First-principles data

1. YScZr2 in Amm2, orthorhombic: r2SCAN meta-GGA unscreened plasma energy of free electrons 3.25 eV, least unscreened plasma energy over polarisations 2.97 eV, lowest plasmon 13.76 eV, sunlight absorbed by an opaque piece 42 %, daylight through a 10 nm film 17 %, width of hyperbolic range 0.00 eV
2. MgRhIrIn in F-43m, cubic: r2SCAN meta-GGA unscreened plasma energy of free electrons 6.04 eV, lowest plasmon 14.97 eV, plasmonic quality −ε1/ε2 at 633 nm 0.23, sunlight absorbed by an opaque piece 40 %, daylight through a 10 nm film 30 %, mean interband ε2 from 800 to 2500 nm 17
3. Ca3MgAg8 in R3m, rhombohedral: r2SCAN meta-GGA unscreened plasma energy of free electrons 4.71 eV, least unscreened plasma energy over polarisations 4.41 eV, lowest plasmon 9.04 eV, plasmonic quality −ε1/ε2 at 633 nm 2.5, sunlight absorbed by an opaque piece 19 %, daylight through a 10 nm film 52 %
4. Ba5PbI4 in I4/m, tetragonal: r²SCAN+rVV10 unscreened plasma energy of free electrons 2.77 eV, least unscreened plasma energy over polarisations 2.59 eV, lowest plasmon 10.01 eV, sunlight absorbed by an opaque piece 68 %, daylight through a 10 nm film 64 %, width of hyperbolic range 0.00 eV
5. TiW5 in Cmmm, orthorhombic: r2SCAN meta-GGA unscreened plasma energy of free electrons 5.91 eV, least unscreened plasma energy over polarisations 5.43 eV, lowest plasmon 10.49 eV, plasmonic quality −ε1/ε2 at 633 nm 0.06, sunlight absorbed by an opaque piece 37 %, daylight through a 10 nm film 19 %
6. V5Mo7 in C2/m, monoclinic: r2SCAN meta-GGA unscreened plasma energy of free electrons 6.72 eV, least unscreened plasma energy over polarisations 6.40 eV, lowest plasmon 11.21 eV, plasmonic quality −ε1/ε2 at 633 nm 0.07, sunlight absorbed by an opaque piece 33 %, daylight through a 10 nm film 15 %
7. Cu8Ge2As in Immm: r2SCAN meta-GGA unscreened plasma energy of free electrons 5.91 eV, least unscreened plasma energy over polarisations 5.19 eV, lowest plasmon 15.06 eV, plasmonic quality −ε1/ε2 at 633 nm 0.02, sunlight absorbed by an opaque piece 37 %, daylight through a 10 nm film 36 %
8. Ag3Zn8Ga2 in R-3m, rhombohedral: r2SCAN meta-GGA unscreened plasma energy of free electrons 6.06 eV, least unscreened plasma energy over polarisations 5.57 eV, lowest plasmon 11.54 eV, plasmonic quality −ε1/ε2 at 633 nm 0.80, sunlight absorbed by an opaque piece 22 %, daylight through a 10 nm film 14 %
9. Ca3RhZn3 in C2/m, monoclinic: r2SCAN meta-GGA unscreened plasma energy of free electrons 3.33 eV, least unscreened plasma energy over polarisations 2.48 eV, lowest plasmon 10.88 eV, plasmonic quality −ε1/ε2 at 633 nm 0.66, sunlight absorbed by an opaque piece 34 %, daylight through a 10 nm film 37 %
10. MgFe2RuC in P4/mmm, tetragonal: r2SCAN meta-GGA unscreened plasma energy of free electrons 2.24 eV, lowest plasmon 16.32 eV, sunlight absorbed by an opaque piece 47 %, daylight through a 10 nm film 27 %, mean interband ε2 from 800 to 2500 nm 35
11. CeEu2Si4 in Immm: r2SCAN meta-GGA unscreened plasma energy of free electrons 2.22 eV, least unscreened plasma energy over polarisations 1.59 eV, lowest plasmon 13.99 eV, sunlight absorbed by an opaque piece 52 %, daylight through a 10 nm film 34 %, width of hyperbolic range 0.00 eV
12. LaPd2GaGe in P4/nmm: r2SCAN meta-GGA unscreened plasma energy of free electrons 4.72 eV, least unscreened plasma energy over polarisations 4.04 eV, lowest plasmon 12.81 eV, plasmonic quality −ε1/ε2 at 633 nm 0.35, sunlight absorbed by an opaque piece 38 %, daylight through a 10 nm film 38 %
13. Tb5Ge3C in P63/mcm: r2SCAN meta-GGA unscreened plasma energy of free electrons 1.85 eV, least unscreened plasma energy over polarisations 1.07 eV, lowest plasmon 15.21 eV, sunlight absorbed by an opaque piece 54 %, daylight through a 10 nm film 29 %, width of hyperbolic range 0.00 eV
14. HfVCr4 in F-43m, cubic: r2SCAN meta-GGA unscreened plasma energy of free electrons 4.42 eV, lowest plasmon 10.35 eV, plasmonic quality −ε1/ε2 at 633 nm 0.01, sunlight absorbed by an opaque piece 36 %, daylight through a 10 nm film 9 %, mean interband ε2 from 800 to 2500 nm 34
15. ZrPt9Sn2 in P4/mmm, tetragonal: r2SCAN meta-GGA unscreened plasma energy of free electrons 1.99 eV, least unscreened plasma energy over polarisations 1.75 eV, lowest plasmon 22.78 eV, sunlight absorbed by an opaque piece 42 %, daylight through a 10 nm film 11 %, width of hyperbolic range 0.00 eV
16. ordered Au2Ga0.5Al0.5 in P2_1/c, monoclinic: r2SCAN meta-GGA unscreened plasma energy of free electrons 6.71 eV, least unscreened plasma energy over polarisations 6.22 eV, plasmonic quality −ε1/ε2 at 633 nm 0.62, sunlight absorbed by an opaque piece 28 %, daylight through a 10 nm film 21 %, width of hyperbolic range 0.00 eV
17. TiTaCo2 in P4/mmm, tetragonal: r2SCAN meta-GGA unscreened plasma energy of free electrons 4.05 eV, least unscreened plasma energy over polarisations 3.94 eV, lowest plasmon 16.63 eV, sunlight absorbed by an opaque piece 48 %, daylight through a 10 nm film 22 %, width of hyperbolic range 0.00 eV
18. V2MnCoIr2Al2 in P-4m2, tetragonal: r2SCAN meta-GGA unscreened plasma energy of free electrons 3.28 eV, least unscreened plasma energy over polarisations 3.11 eV, lowest plasmon 20.00 eV, sunlight absorbed by an opaque piece 47 %, daylight through a 10 nm film 22 %, width of hyperbolic range 0.00 eV
19. A15 Nb3Sn: r2SCAN meta-GGA unscreened plasma energy of free electrons 3.61 eV, lowest plasmon 20.12 eV, sunlight absorbed by an opaque piece 40 %, daylight through a 10 nm film 19 %, mean interband ε2 from 800 to 2500 nm 42
20. Pd6PtCu in P4/mmm, tetragonal: r2SCAN meta-GGA unscreened plasma energy of free electrons 5.16 eV, least unscreened plasma energy over polarisations 4.40 eV, lowest plasmon 23.49 eV, plasmonic quality −ε1/ε2 at 633 nm 0.89, sunlight absorbed by an opaque piece 25 %, daylight through a 10 nm film 23 %
21. Ga3Se4 in P-43m, cubic: r²SCAN+rVV10 unscreened plasma energy of free electrons 3.58 eV, lowest plasmon 1.38 eV, width of clear window above plasmon 0.00 eV, sunlight absorbed by an opaque piece 66 %, daylight through a 10 nm film 93 %, mean interband ε2 from 800 to 2500 nm 3.3
22. Ag4TeS4 in I4/m, tetragonal: r2SCAN meta-GGA unscreened plasma energy of free electrons 2.68 eV, least unscreened plasma energy over polarisations 2.27 eV, lowest plasmon 1.97 eV, width of clear window above plasmon 0.00 eV, sunlight absorbed by an opaque piece 63 %, daylight through a 10 nm film 58 %
23. RhPdZnAl in P4mm, tetragonal: r2SCAN meta-GGA unscreened plasma energy of free electrons 5.54 eV, least unscreened plasma energy over polarisations 4.75 eV, lowest plasmon 18.67 eV, plasmonic quality −ε1/ε2 at 633 nm 0.21, sunlight absorbed by an opaque piece 41 %, daylight through a 10 nm film 33 %
24. Ba2Zn4Al3Sn in P-4m2, tetragonal: r2SCAN meta-GGA unscreened plasma energy of free electrons 4.72 eV, least unscreened plasma energy over polarisations 3.58 eV, lowest plasmon 11.21 eV, plasmonic quality −ε1/ε2 at 633 nm 0.17, sunlight absorbed by an opaque piece 39 %, daylight through a 10 nm film 24 %